Simulation summary

crystal  symmetry  case  theory  result
HfTi3O8  Cm  neutral O vacancy (site 1 of 8), 36-atom cell  DD-RSH-CAM  computed gap between filled and empty levels 1.977 eV
HfSn4S3Se7  P3m1, No. 156  iron incorporated on the tin sublattice (Fe_Sn) (site 3 of 4), 1 of 12 replaced  HSE  computed gap between filled and empty levels 0.000 eV; net spin moment of the cell 2 μB; largest spin moment on one atom 2.988 μB
Sc7AlN8  P2/m  C substituting for N (site 3 of 4), 1 in 16  r²SCAN+rVV10  computed gap between filled and empty levels 0.000 eV
In5Ga3Se8  Pm, No. 6  sulfur incorporated on the selenium sublattice (S_Se) (site 8 of 8), 1 of 16 replaced  rVV10  computed gap between filled and empty levels 0.000 eV
Ga8P2As5Sb  Pm, No. 6  silicon incorporated on the gallium sublattice (Si_Ga) (site 5 of 8), 1 of 16 replaced  GGA-PBEsol  computed gap between filled and empty levels 0.000 eV
ZrSn3Se8  P2/m, No. 10  bismuth incorporated on the selenium sublattice (Bi_Se) (site 1 of 3), 1 of 16 replaced  HLE16  computed gap between filled and empty levels 0.000 eV
In6GaAs7  I-4m2, No. 119  lead incorporated on the indium sublattice (Pb_In) (site 1 of 3), 1 of 12 replaced  GGA-PBEsol  computed gap between filled and empty levels 0.000 eV
Hg7Se2Te5  Cm  -  vdW-DF-cx  computed gap between filled and empty levels 0.000 eV
In2Ga4As5Sb  Pm, No. 6  silicon incorporated on the gallium sublattice (Si_Ga) (site 1 of 4), 1 of 8 replaced  GGA-PBEsol  computed gap between filled and empty levels 0.000 eV
YMoB4  Pbam  In substituting for B (site 3 of 4), 1 in 32  HSE  computed gap between filled and empty levels 0.000 eV
Pb7SeTe6  I4/mmm, No. 139  neutral lead vacancy (V_Pb) (site 2 of 4), cell size N_atoms = 28  GGA-PBEsol  computed gap between filled and empty levels 0.178 eV
Sn2Ge7Si3  Cm, No. 8  -  HSE  computed gap between filled and empty levels 0.101 eV
GaAlO2  R-3m  N substituting for O, 1 in 14  HSE  computed gap between filled and empty levels 0.000 eV
chalcopyrite AgInTe2  -  antimony incorporated on the tellurium sublattice (Sb_Te), 1 of 16 replaced  HSE  computed gap between filled and empty levels 0.341 eV; net spin moment of the cell 1 μB; largest spin moment on one atom 0.328 μB
Ba2Sr7  P-31m, No. 162  -  GGA-PBEsol  computed gap between filled and empty levels 0.000 eV
2H-SiC  P63mc  H substituting for Si, 1 in 24  DD-RSH-CAM  computed gap between filled and empty levels 1.811 eV; net spin moment of the cell 1 μB; largest spin moment on one atom 0.381 μB